According to DFT (r2SCAN), an In atom (bonded to 5 O; to 6 O without the defect; 2.42 Å from the defect) at an O vacancy (charge 0; the missing O was bonded to 3 In and 1 Zn; nearest metals In at 1.5 Å, In at 2.0 Å, In at 2.4 Å, Zn at 2.5 Å and Zn at 3.1 Å) in amorphous InGaZnO4 (remark: not checked against measurements; a learned potential made the glass; with the core hole its sign may differ) has an initial-state In 1s binding-energy shift (relative to its element's mean in the defect-free film) of 0.34 eV and an initial-state In 1s binding-energy shift (relative to the same atom without the defect) of 0.43 eV.
At the RPBE-D3//r2SCAN+rVV10 level, SiMe3(NMe2) adsorbed on bare β-Ga2O3(010) (adsorbed without dissociation, 0.73/nm²) (remark: not checked against measurements; the surface is metastable, as it has a lower form) shows an adsorption energy (negative if bound) of -1.65 eV.
According to HSE06-D3(BJ)//r2SCAN+rVV10, bis(ethylcyclopentadienyl)ruthenium adsorbed on a full inhibitor layer of butyl(dimethylamino)dimethylsilane (bound by SiMe2(nBu)(NMe2) + H* → SiC6H15* + C2H7N; 2.1 per nm²) on a-SiO2 with an OH site density of 4.1 sites/nm² (1.45 nm² periodic slab model) (remark: not checked against measurements; one patch of a glass that a learned potential made; the slab has a lower form) has a molecular adsorption energy (negative if bound) of -0.78 eV.
At the r2SCAN+rVV10 level, a freestanding (001)-oriented brookite (Pbca) TiO2 film 7 cation layers thick (indexed with a = 9.2 Å, b = 5.4 Å, c = 5.1 Å, no adsorbates) (remark: not checked against measurements) shows a surface stress along the cell's 5.44 Å edge (positive if tensile) of -0.89 N/m, a surface stress perpendicular to the cell's 5.44 Å edge (positive if tensile) of -1.31 N/m and a magnitude of the shear surface stress along the cell's 5.44 Å edge of 0.02 N/m.
At the r2SCAN + Boltzmann transport with a constant mean free path level, intermetallic LiPd2Tl [#139] (relaxed using the r2SCAN functional) (remark: this method missed its lab check; the mean Hall coefficient's sign depends on the scattering that is assumed; the bands' parts of the mean Hall coefficient nearly cancel, so unequal scattering could change even its sign; so anisotropic that a polycrystal's value can lie far from the mean) shows an ordinary weak-field Hall coefficient at 295 K (negative if electron-like) (field along a) of -0.873 ×10⁻¹⁰ m³/C, an ordinary weak-field Hall coefficient at 295 K (negative if electron-like) (field along c) of 1.81 ×10⁻¹⁰ m³/C and an ordinary weak-field Hall coefficient at 295 K (negative if electron-like) (averaged over directions) of 0.022 ×10⁻¹⁰ m³/C.
At the DFT (r2SCAN) level, a Ga atom (bonded to 5 O; 3.96 Å from the defect) at an O vacancy (charge +2; the missing O was bonded to 2 In and 2 Zn; nearest metals In at 2.0 Å, Zn at 2.4 Å, In at 2.7 Å, Zn at 2.8 Å and In at 3.4 Å) in a-InGaZnO (In:Ga:Zn = 4:1:1) (remark: such values missed their lab check; a learned potential made the glass; includes a lasting rearrangement of the glass; the sign means little, as η is near 1) shows a quadrupole coupling C_Q of ⁷¹Ga of 6.5 MHz and a field-gradient asymmetry η of 0.92.
According to rev-vdW-DF2//r2SCAN+rVV10, the reaction aniline → NHPh* + H* (by N-H scission) on H-terminated Ru(0001) with one H atom in every fcc hollow (1.01 nm² periodic slab model) (remark: r2SCAN+rVV10 missed its lab check on barriers) has an activation barrier (from the adsorbed state) of 1.95 eV and a transition-state energy (relative to the separated reactants) of 1.27 eV.
According to r2SCAN on HSE06 geometries, B on the C site (BC) in 3C-SiC (3C polytype, charge 0, spin 1/2, about C1 symmetry, nucleus: Si with 3 C at 1.88 to 1.91 Å and 1 B at 1.93 Å, 1.93 Å from the atom with the most spin) (remark: the isotropic part lacks core polarization) has an isotropic ²⁹Si hyperfine coupling a of 12.6 MHz and an axial ²⁹Si hyperfine coupling b (A∥ = a + 2b) of -2.79 MHz.
At the DFT (PBEsol) level, an Al vacancy (VAl) in intermetallic Al5W [#182] (remark: the same calculation in r2SCAN missed its lab check on diffusion in compounds) shows a migration barrier (in the basal plane) of 0.56 eV, an activation energy of diffusion, formation plus migration (in the basal plane, stoichiometric crystal at 300 °C) of 1.99 eV, a migration barrier (along c) of 0.75 eV and an activation energy of diffusion, formation plus migration (along c, stoichiometric crystal at 300 °C) of 2.18 eV.
At the rev-vdW-DF2 level, Cl2 on p(2×2)-O/Ir(111), 0.25 ML O in fcc hollows (adsorbed without dissociation, 0.98/nm²) (remark: at best metastable, as a reacted form is lower in r2SCAN+rVV10) shows a shortest bond from adsorbate Cl to surface Ir of 2.31 Å.
According to DD-r2SCAN, Zn on Si's site in diamond cubic Si [Fd-3m] (net spin 1 μB at charge -1 and 0 μB at charge -2) (remark: this level is far from its measurements) has a mass-weighted displacement ΔQ between the charge states (-1/-2) of 1.35 amu^½ Å and a largest displacement of an atom between the charge states (-1/-2) of 0.09 Å.
At the r2SCAN+rVV10 level, polar orthorhombic (Pca21) Hf0.25Zr0.75O2 with Y on 12.5% of the cation sites and compensating vacancies on 3.12% of the O sites (unstressed, disorder represented by a single Zr21Hf7Y4O62 quasirandom cell) (remark: a more distorted form of the stress-free polar phase is lower) shows a density of 6.810 g/cm³ and an effective polar phonon frequency of 285 cm-1.
At the LAK + Landauer transport level, interstitial N atom at the asymmetric Σ75 interface joining (3 -4 0) and (2 -11 10) faces of fcc Cu grains, 52.2° misorientation (number 1 of 90 candidate sites, most stable first, ranked by a machine-learned force field, solute areal density 1.04 nm⁻²) (remark: the same calculation in r2SCAN missed its lab check on pure metals' clean boundaries) shows a specific resistance added to the clean boundary's of 0.106 fΩ m², a specific resistance of 0.308 fΩ m², a mean electron reflection probability of 26.4 % and a Landauer conductance per area of 0.8580 ×10¹⁵ S/m².
At the BEEF-vdW on rescaled rev-vdW-DF2 geometries level, Cu in place of one Rh atom 3.7 Å below the Rh(100) surface (remark: the same calculation in rev-vdW-DF2 missed its lab check on pure metals) shows a substitution energy (Cu taken from solid Cu, Rh returned to solid Rh) of 0.36 eV.
At the ωB97M-V//ωB97X-D3(BJ) level, gaseous RhOBr2 (name: dibromooxorhodium) shows a Br 4p share of the orbital emptied by vertical ionization of 70 %, a Rh 4d share of the orbital emptied by vertical ionization of 30 % and a root-mean-square radius of the orbital emptied by vertical ionization of 2.1 Å.
At the PBEsol at r2SCAN's lattice level, Al on the Si site complexed with an interstitial H atom (Al_{Si}–H_{i}) in Si2N2O [#36] (charge 0, C1 symmetry, local vibrational mode: the 2nd highest of 2, mostly of atoms other than the defect's H, in a phonon gap) (remark: its lab check passed, but had no case like this; may lie within the host's longitudinal optical band) shows a harmonic wavenumber of 797 cm-1.
At the DD-PBE0 on HSE06 geometries level, Mo on the Hf site (MoHf) in m-HfO2 (charge -1, spin 3/2, about C1 symmetry, nucleus: Hf with 7 O at 2.05 to 2.26 Å, 3.38 Å from the atom with the most spin) (remark: hardly checked against measurements for such a metal; the isotropic part lacks core polarization) shows an isotropic ¹⁷⁷Hf hyperfine coupling a of 4.24 MHz and an axial ¹⁷⁷Hf hyperfine coupling b (A∥ = a + 2b) of -0.13 MHz.
According to rev-vdW-DF2 on r2SCAN+rVV10 geometries, the reaction Si-O + H2 → Si-H + H-O of one molecule with one Si-O bond in OSG (SiCOH) with two methyl groups per three Si atoms (modeled as Si27C18O45H54) (attack on Si bonded to 3 O and 1 C, cleaving one typical 1.64 Å bond to O that bridges 2 Si at 134°) (remark: the same calculation in r2SCAN+rVV10 missed its lab check on reaction energies; the glass is a bond-switching model) has a reaction energy (from the free gas and the empty glass, negative if favourable) of 1.13 eV.
According to harmonic transition-state theory on r2SCAN+rVV10//rev-vdW-DF2, H2* → 2 H* on H-precovered Mo(110) (8.0 H/nm²) (periodic surface cell of 1.12 square nanometres) (remark: the same calculation in rev-vdW-DF2 missed its lab check on clean surfaces' barriers; it may split as it lands) has a log10 of the forward rate constant in s⁻¹ (200 °C) of 13.0, a log10 of the forward rate constant in s⁻¹ (300 °C) of 13.1 and a log10 of the forward rate constant in s⁻¹ (400 °C) of 13.1.
At the PBEsol (partly with r2SCAN force constants) + T-matrix and Boltzmann transport level, Si on the Ga site (SiGa) in gallium phosphide GaP (N_defect = 1e20 cm^-3, charge state +1, free-carrier scattering omitted) (remark: the same calculation in r2SCAN missed its lab check on dopants that give free carriers; the defect's scattering is probably a little low) shows a lattice thermal conductivity at 300 K (with only the defect's force-constant change) of 82.0 W/(m K).
According to PBEsol on rescaled r2SCAN geometries, a free-standing 3.07 nm thick (111) film of Al3Sc [Pm-3m] (13 atomic layers, with 3.5 H atoms/nm² adsorbed in an ordered layer on the top face, 300 K, current along [10-1]) (remark: not checked against measurements) has a ballistic conductance per width (Fermi level shifted by -0.2 eV) of 15.8 G₀/nm, a ballistic conductance per width (Fermi level shifted by -0.1 eV) of 14.3 G₀/nm, a ballistic conductance per width (Fermi level shifted by +0.1 eV) of 15.3 G₀/nm and a ballistic conductance per width (Fermi level shifted by +0.2 eV) of 14.9 G₀/nm.
At the CCSD(T)//ωB97X-D3(BJ) level, the gas-phase dissociative ionization e⁻ + Si(nBu)Cl2 → Si(nBu)Cl⁺ + Cl + 2 e⁻ (remark: not checked against measurements) shows a thermochemical threshold energy at 0 K of 11.34 eV.
At the r2SCAN on r2SCAN+rVV10 geometries level, 2H-WS2 (P63/mmc) substitutionally doped with arsenic to 5.7×10²⁰ cm⁻³ (1.56% of the sulfur sites) (bulk layered structure, periodically repeated neutral impurities, r2SCAN+rVV10 lattice of the pure host, spin-orbit coupling not included) (remark: not checked against measurements) shows a dopant scattering potential for holes (rms matrix element times cell volume, between states 0.57 Å⁻¹ apart and 0.52 eV from the band edge) of 60 eV Å³.
At the rev-vdW-DF2 level, AlCl* on W(110) (periodic surface cell of 1.14 square nanometres) (remark: a forced packing, past saturation) shows a work function (13.2 per nm²) of 4.88 eV and a mean Bader charge per adsorbate (13.2 per nm²) of 0.55 e.